{"compound": "(10-10) MnGe surface", "space_group": "P6/mmm, hexagonal", "system": "t_film = 15.9 Å", "method": "DFT-HSE06", "remark": "doubtful: it includes the strain energy of another functional's geometry", "E_surf [J/m2]": 0.76}
{"compound": "(110) Fe5Pt4Ni surface", "space_group": "Pmmm, orthorhombic", "system": "t_film = 6.5 Å", "method": "DFT-HSE06", "remark": "doubtful: it includes the strain energy of another functional's geometry", "E_surf [J/m2]": 1.79}
{"compound": "(010) Sc6Zn5Si surface", "space_group": "Cmmm, orthorhombic", "system": "t_film = 14.0 Å", "method": "HISS", "remark": "doubtful: it includes the strain energy of another functional's geometry", "E_surf [J/m2]": 1.56}
{"compound": "(101) BaLa4 surface", "space_group": "I4/mmm, tetragonal", "system": "t_film = 11.0 Å", "method": "DFT-HSE06", "remark": "doubtful: it includes the strain energy of another functional's geometry", "E_surf [J/m2]": 0.66}
{"compound": "(110) chalcopyrite InGaSb2 surface", "system": "t_film = 13.4 Å", "method": "r²SCAN+rVV10", "remark": "doubtful: it includes the strain energy of another functional's geometry", "E_surf [J/m2]": 0.62}
{"compound": "(101) SrLa3Zn2 surface", "space_group": "P4/mmm, tetragonal", "system": "t_film = 10.9 Å", "method": "DFT-r2SCAN", "E_surf [J/m2]": 0.81}
{"compound": "(010) PdCu5Zn6 surface", "space_group": "Cmmm, orthorhombic", "system": "t_film = 11.4 Å", "method": "DFT-PBEsol", "E_surf [J/m2]": 1.57}
{"compound": "HfNH", "space_group": "F-43m", "system": "(110) surface, 8.7 Å film", "method": "PET-OMAD-S+D3(BJ) (machine-learned potential)", "E_surf [J/m2]": 2.26}